{"compound": "Ba2GeO4", "space_group": "P21/m", "method": "r2SCAN meta-GGA", "hole mass (along b) [m_e]": 2.7, "hole mass (along [101]) [m_e]": 7.3}
{"compound": "Cs₁₀O₃I₄", "space_group": "I4/mmm", "method": "r²SCAN+rVV10", "mean Bader basin volume (Cs) [Å³]": 38.7, "mean Bader basin volume (O) [Å³]": 19.6, "mean Bader basin volume (I) [Å³]": 59.6}
{"compound": "TiPN₃", "space_group": "P1̄", "method": "r2SCAN meta-GGA", "elastic constant (C44) [GPa]": 139, "elastic constant (C55) [GPa]": 130, "elastic constant (C66) [GPa]": 125, "elastic constant (C14) [GPa]": 16.8, "elastic constant (C15) [GPa]": 0.6, "elastic constant (C16) [GPa]": -1.3}
{"compound": "TaZrLaN₃", "space_group": "P2₁/m", "method": "r2SCAN meta-GGA", "resistivity times mean free path along worst axis [×10⁻¹⁶ Ω m²]": 37.4}